First-principles data

Measurements on Co (Fm-3m) find a saturation moment per atom of 1.7 μB (fcc, approximate value). fcc cobalt was studied in LDA (VWN), where its magnetic moment per atom equals 1.5 μ_B/atom. CoPd2Au2Cu (Pm) (-2% biaxial strain in the (001) plane) was studied in PBEsol, where its magnetic moment per atom equals 0.4 μ_B/atom. Within PBE, SbVP2Cl2 (P-6m2) (remark: doubtful) is found to have a magnetic moment per atom of 0.0 μ_B/atom. Within PBE+D3(BJ), BiVS4 (P2/m) (+3% biaxial strain in the (100) plane) is found to have a magnetic moment per atom of 0.0 μ_B/atom. Within PBE, Ba4FeNiO8 (Pc) (+2.25% biaxial strain in the (001) plane) is found to have a magnetic moment per atom of 0.4 μ_B/atom. Within PBE, CrTiZrN3 (Imm2) (+1% biaxial strain in the (001) plane, other dimensions held) is found to have a magnetic moment per atom of 0.4 μ_B/atom. NdPd2Si2 (I4/mmm) (+1.6% biaxial strain in the (001) plane) was studied in WC, where its magnetic moment per atom equals 0.7 μ_B/atom. Within PBE+U, Sr3MoCrO7 (I4mm) is found to have a magnetic moment per atom of 0.0 μ_B/atom. Within r2SCAN, Mn3Ta4O12F2 (R-3m) is found to have a magnetic moment per atom of 0.7 μ_B/atom. Fe2Ni (P-3m1) (+0.75% biaxial strain in the (10-10) plane) was studied in PBEsol, where its magnetic moment per atom equals 1.9 μ_B/atom. Mn5O8 (C2/m) (-3.6% uniaxial strain along [010], other dimensions held) was studied in PBEsol, where its magnetic moment per atom equals 0.1 μ_B/atom. InCrO3 (R3c) (-2% biaxial strain in the (10-10) plane) was studied in PBE, where its magnetic moment per atom equals 0.6 μ_B/atom. Within PBE, Ti2Pd3Ni3 (P63/mmc) is found to have a magnetic moment per atom of 0.0 μ_B/atom. Fe3CoNi2 (C2/m) was studied in PBE, where its magnetic moment per atom equals 1.8 μ_B/atom. W2NbReS8 (P3m1) was studied in rev-vdW-DF2, where its magnetic moment per atom equals 0.0 μ_B/atom. Experiment gives FeF2 (amorphous) a saturation moment per atom of 1.3 μB (film, approximate; saturated at high field, below 21 K, magnetization). rutile iron(II) fluoride (-1% biaxial strain in the (001) plane) was studied in WC, where its magnetic moment per atom equals 0.0 μ_B/atom.